We ran r2SCAN+D3(BJ) on triclinic C10H2F4O2S (space group P-1) (remark: doubtful) and found that its hole effective mass (harmonic mean over directions) is 5.818 m_e.
We ran r2SCAN+rVV10 on rhombohedral BiNbO6Sn2 (space group R3) (ε_[11-20] = +4.5%, uniaxial) and found that its hole effective mass (harmonic mean over directions) is 0.631 m_e, its E_strained − E_unstrained is 12.25 meV/atom and its uniaxial tensile stress (negative in compression) is 5.101 GPa.
We ran PBEsol on tetragonal Al4La2NOSi4 (space group P4/mmm) and found that its ρ_calc is 4.206 g/cm³, its mean NN distance is 2.197 Å, its cell parameter a is 3.928 Å, its lattice parameter c is 13.51 Å and its Al-site bond length averaged over the 4 nearest neighbours is 2.523 Å.
When tetragonal Fe2Si (space group P4/mmm) (ferromagnetic order) is calculated with PBEsol, the total magnetic moment per atom is 0.7 Bohr magnetons per atom.
When trigonal F6IrNa2 (space group P-31m) (at 7.5 gigapascals) is calculated with SOGGA, the calculated band gap is 0.0 eV.
When tetragonal Cu2O2Sr (space group I41/amd) (+0.5% equibiaxial strain in (110)) is calculated with r2SCAN, the mean atomic volume is 15 Å^3/atom.
When tetragonal MgPt9Zr2 (space group P4/mmm) (+1% equibiaxial strain in (110)) is calculated with HSEsol, the mean atomic volume is 16 Å^3/atom.
We ran vdW-DF3-opt2 on trigonal Ni2Ru5Si4 (space group P3m1) and found that its electronic density of states near the Fermi level (within about 0.4 eV) is 0.677 states/eV per atom.